DFT results

* diamond cubic elemental silicon (Fd-3m, cubic), substitutional Te, charge +1, 1 unpaired electron: r²SCAN + T-matrix (remark: not checked against measurements; leaves out scattering by the defect's spin or reorientation; sensitive to a small gap between the defect's levels) resonant frequency of phonon–defect scattering 2.4 THz
* wurtzite aluminium nitride, substitutional Ta impurity at the Al site, neutral, 2 unpaired electrons: HSE06 (partly with r²SCAN force constants) + T-matrix (remark: not checked against measurements; leaves out scattering by the defect's spin or reorientation) resonant frequency of phonon–defect scattering 2.9 THz
* IGZO (ZnInGaO4) (R3m, rhombohedral), substitutional Y impurity at the In site, ordered model, neutral: HSE06 (partly with r²SCAN force constants) + T-matrix (remark: not checked against measurements; the real, disordered material conducts heat much less well) resonant frequency of phonon–defect scattering 2.5 THz
* sapphire (aluminium oxide), substitutional Nb impurity at the Al site, charge +2: HSE06 (partly with r²SCAN force constants) + T-matrix (remark: not checked against measurements; the defect's scattering is probably a little low; a weak resonance can come from the cell's size) resonant frequency of phonon–defect scattering 4.3 THz
* zinc-blende gallium monoarsenide (F-43m, cubic), Al interstitial, charge +3: PBEsol (partly with r²SCAN force constants) + T-matrix (remark: not checked against measurements; the defect's scattering is probably a little low; a weak resonance can come from the cell's size) resonant frequency of phonon–defect scattering 3.9 THz
* zinc-blende aluminum monophosphide, substitutional Sn impurity at the Al site, charge +1: r²SCAN + T-matrix (remark: not checked against measurements; the defect's scattering is probably a little low; a weak resonance can come from the cell's size) resonant frequency of phonon–defect scattering 2.6 THz
* BN (F-43m), Mo on B's site, charge +1, 2 unpaired electrons: HSE06 (partly with r²SCAN force constants) + T-matrix (remark: not checked against measurements; the defect's scattering is probably a little low; a weak resonance can come from the cell's size; leaves out scattering by the defect's spin or reorientation; from a small supercell, whose images affect the defect strongly) resonant frequency of phonon–defect scattering 4.4 THz
* wurtzite ZnO (P63mc), Li on Zn's site, charge -1: PBEsol (partly with r²SCAN force constants) + T-matrix (remark: not checked against measurements; the defect's scattering is probably a little low; a weak resonance can come from the cell's size) resonant frequency of phonon–defect scattering 5.3 THz
* diamond-cubic germanium (Fd-3m, cubic), substitutional Si, neutral: PBEsol (partly with r²SCAN force constants) + T-matrix (remark: not checked against measurements; the host's gap nearly or wholly closes in this functional) resonant frequency of phonon–defect scattering 3.3 THz
* β-carborundum, substitutional Fe impurity at the C site, charge +2, 2 unpaired electrons, Fe relaxed off the site, like an interstitial beside a vacancy: r²SCAN + T-matrix (remark: not checked against measurements; the defect's scattering is probably a little low; a weak resonance can come from the cell's size; leaves out scattering by the defect's spin or reorientation) resonant frequency of phonon–defect scattering 4.0 THz
* zinc-blende GeSi (F-43m), Zr on Si's site, ordered model, neutral, Zr relaxed off the site: r²SCAN + T-matrix (remark: not checked against measurements; the real, disordered material conducts heat much less well) resonant frequency of phonon–defect scattering 2.0 THz
* diamond (carbon), Fe interstitial, charge +1, 1 unpaired electron: HSE06 (partly with r²SCAN force constants) + T-matrix (remark: not checked against measurements; leaves out scattering by the defect's spin or reorientation; from a small supercell, whose images affect the defect strongly) resonant frequency of phonon–defect scattering 5.5 THz
* beta-trisilicon tetranitride, substitutional As impurity at the Si site, charge -1, As relaxed off the site, like an interstitial beside a vacancy: HSE06 (partly with r²SCAN force constants) + T-matrix (remark: not checked against measurements; the defect's scattering is probably a little low; a weak resonance can come from the cell's size; this method makes the pure crystal's conductivity far too high) resonant frequency of phonon–defect scattering 4.4 THz
* wurtzite BeO (P63mc), Cl on O's site, charge +1: PBEsol (partly with r²SCAN force constants) + T-matrix (remark: not checked against measurements; the defect's scattering is probably a little low; a weak resonance can come from the cell's size) resonant frequency of phonon–defect scattering 7.2 THz
* zinc-blende AlAs (F-43m), Zr on Al's site, charge +1: r²SCAN + T-matrix (remark: not checked against measurements; the defect's scattering is probably a little low; a weak resonance can come from the cell's size) resonant frequency of phonon–defect scattering 2.0 THz
* β-gallia (C2/m, monoclinic), substitutional W impurity at the Ga site, octahedral Ga site, charge +3: r²SCAN + T-matrix (remark: not checked against measurements; the defect's scattering is probably a little low; a weak resonance can come from the cell's size; the change in the bonds probably reaches beyond the atoms calculated) resonant frequency of phonon–defect scattering 1.6 THz
* zinc-blende boron monophosphide (F-43m, cubic), substitutional Sb impurity at the B site, charge +2: PBEsol (partly with r²SCAN force constants) + T-matrix (remark: not checked against measurements; from a small supercell, whose images affect the defect strongly) resonant frequency of phonon–defect scattering 3.5 THz
* magnesium monoxide (MgO) (Fm-3m, cubic), substitutional As impurity at the Mg site, charge +1: HSE06 (partly with r²SCAN force constants) + T-matrix (remark: not checked against measurements; the defect's scattering is probably a little low; a weak resonance can come from the cell's size) resonant frequency of phonon–defect scattering 4.0 THz
* zinc-blende gallium(III) antimonide, substitutional C impurity at the Sb site, charge -1: HSE06 (partly with r²SCAN force constants) + T-matrix (remark: not checked against measurements; the defect's scattering is probably a little low; a weak resonance can come from the cell's size) resonant frequency of phonon–defect scattering 2.9 THz
* alpha-gallium mononitride, substitutional Hf impurity at the Ga site, charge +1: PBEsol (partly with r²SCAN force constants) + T-matrix (remark: not checked against measurements; the defect's scattering is probably a little low; a weak resonance can come from the cell's size; from a small supercell, whose images affect the defect strongly) resonant frequency of phonon–defect scattering 2.8 THz
* zinc-blende indium monophosphide (F-43m, cubic), substitutional Co impurity at the In site, charge -1, 3 unpaired electrons: PBEsol (partly with r²SCAN force constants) + T-matrix (remark: not checked against measurements; the defect's scattering is probably a little low; a weak resonance can come from the cell's size; leaves out scattering by the defect's spin or reorientation) resonant frequency of phonon–defect scattering 2.8 THz
* cubic boron monoarsenide, substitutional Sb impurity at the B site, charge +1, 1 unpaired electron: HSE06 (partly with r²SCAN force constants) + T-matrix (remark: not checked against measurements; leaves out scattering by the defect's spin or reorientation; from a small supercell, whose images affect the defect strongly) resonant frequency of phonon–defect scattering 1.8 THz
* zinc-blende InAs (F-43m), C on As's site, charge -1: HSE06 (partly with r²SCAN force constants) + T-matrix (remark: not checked against measurements; the defect's scattering is probably a little low; a weak resonance can come from the cell's size) resonant frequency of phonon–defect scattering 2.6 THz